Simulation summary

At the LDA level, Pd substituting for Ge in Cr3Ge (Pm-3n) (25% Pd) shows a N(E) within ~0.4 eV of EF of 0.814 states/eV per atom.
According to r2SCAN+rVV10, P substituting for Ge in Sc2GeTe (P63/mmc) (1 in 8) has a N(E) within ~0.4 eV of EF of 0.261 states/eV per atom.
According to OFR2, neutral interstitial N (N_i) in Ta2Ge (I4/mcm) (calculated in a cell of 24 atoms) has a N(E) within ~0.4 eV of EF of 0.557 states/eV per atom.
At the MS0 level, a Rh dopant on a W site (Rh_W) in WAl12 (Im-3) (substitution level 1/4) (remark: doubtful) shows a N(E) within ~0.4 eV of EF of 0.275 states/eV per atom.
At the r2SCAN+D3(BJ) level, Rb3PtO4 (I4/mmm) shows a N(E) within ~0.4 eV of EF of 0.948 states/eV per atom.
According to GGA-PBEsol, a Pd dopant on a Sn site (Pd_Sn) in IrSn2 (Fm-3m) (substitution level 1/16) has a N(E) within ~0.4 eV of EF of 0.473 states/eV per atom.
At the r²SCAN level, a Pt dopant on an Au site (Pt_Au) in TiAu2Cu (P4/mmm) (substitution level 1/16) (remark: doubtful: the cells may differ in a second way, such as a distortion that only some of them made, so their differences needn't come from the stated change) shows a N(E) within ~0.4 eV of EF of 0.503 states/eV per atom, a spin polarisation in the vicinity of the Fermi level of 22.29 %, a total magnetization of the cell of 7.531 Bohr magnetons and a maximum local spin moment of 0.813 Bohr magnetons.
At the rev-vdW-DF2 level, MgSn3 (I4/mmm) shows a N(E) within ~0.4 eV of EF of 0.528 states/eV per atom.
At the MS-PBEl level, a neutral vacant Se site (Va_Se) (site 3 of 4) in a sheet of Ta3WSe8 (calculated in a cell of 36 atoms) shows a N(E) within ~0.4 eV of EF of 0.449 states/eV per atom.
At the HSE level, a neutral Ga interstitial in Y2PdGa7 (P4mm) (30-atom cell) shows a N(E) within ~0.4 eV of EF of 0.283 states/eV per atom.
At the MGGAC level, TaNb6C2N5 (P-6m2) shows a N(E) within ~0.4 eV of EF of 0.366 states/eV per atom.
At the BEEF-vdW level, a neutral Pd vacancy in Pd3AuP8 (R-3) (24-atom cell) shows a N(E) within ~0.4 eV of EF of 0.374 states/eV per atom.
At the HSE level, a Lu dopant on an Y site (Lu_Y) (next to 6 S) in Y6Se2S3 (C2/m) (substitution level 1/18) shows a N(E) within ~0.4 eV of EF of 0.486 states/eV per atom.
According to GGA-PBEsol, Sc2Hf3N4 (P-3m1) has a N(E) within ~0.4 eV of EF of 0.328 states/eV per atom.
According to HSE, an Al dopant on a Ge site (Al_Ge) in Sn2GeSi2 (C2/m) (substitution level 1/6) has a N(E) within ~0.4 eV of EF of 0.096 states/eV per atom.
At the LDA level, a Co dopant on a Cu site (Co_Cu) (site 6 of 6) in Ti3Cu6Al (Amm2) (8.33% Co-doped) shows a N(E) within ~0.4 eV of EF of 0.678 states/eV per atom, a total magnetization of the cell of 0.001 Bohr magnetons and a maximum local spin moment of 0.001 Bohr magnetons.
At the WC level, HfCuGa (P-62m) shows a N(E) within ~0.4 eV of EF of 0.354 states/eV per atom.
At the HSE level, neutral Ir on the Ni site (Ir_Ni) in W2Ir9Ni (P4/mmm) (calculated in a cell of 48 atoms) shows a N(E) within ~0.4 eV of EF of 0.460 states/eV per atom.
At the rMS-RPBEl level, Sc6AsP2Sb2Bi (C2/m) shows a N(E) within ~0.4 eV of EF of 0.237 states/eV per atom.
At the vdW-DF2 level, CoPdNiSi6 (P3m1) (remark: doubtful) shows a N(E) within ~0.4 eV of EF of 0.216 states/eV per atom.
At the AM05 level, neutral interstitial H (H_i) in NbW6Mo5 (Immm) (calculated in a cell of 24 atoms) shows a N(E) within ~0.4 eV of EF of 0.494 states/eV per atom.
At the HISS level, BaPtIn5 (P4/mmm) shows a N(E) within ~0.4 eV of EF of 0.298 states/eV per atom.
According to r2SCAN+SOC, TaNbCAs (P-3m1) has a N(E) within ~0.4 eV of EF of 0.319 states/eV per atom.
According to HSE, a Pb dopant on an In site (Pb_In) (site 2 of 2) in Y9In3N2 (P-3m1) (substitution level 1/6) has a N(E) within ~0.4 eV of EF of 0.651 states/eV per atom.
According to MS-PBEl, a Zr dopant on a Ti site (Zr_Ti) in TiV5 (C2/m) (substitution level 1/4) has a N(E) within ~0.4 eV of EF of 1.549 states/eV per atom.
According to r²SCAN, Pd2AuIn (P4/mmm) has a N(E) within ~0.4 eV of EF of 0.206 states/eV per atom.
At the HSE level, Cu substituting for Rh in Ir3Rh2 (I4/mmm) (1 in 10) shows a N(E) within ~0.4 eV of EF of 0.778 states/eV per atom.
According to HSE, Nb3Mo5 (Im-3m) has a N(E) within ~0.4 eV of EF of 0.486 states/eV per atom.
At the r2SCAN+SOC level, Rh3CuAl2 (P4/mmm) shows a N(E) within ~0.4 eV of EF of 0.544 states/eV per atom.
At the r²SCAN level, a Nb dopant on a vanadium site (Nb_V) (site 2 of 2) in V3Mo8 (C2/m) (substitution level 1/9) shows a N(E) within ~0.4 eV of EF of 0.540 states/eV per atom.
According to BEEF-vdW, La2Ir4GeSi3 (P-4m2) has a N(E) within ~0.4 eV of EF of 0.529 states/eV per atom.
At the r²SCAN level, RuPt4Al2 (I4mm) shows a N(E) within ~0.4 eV of EF of 0.738 states/eV per atom.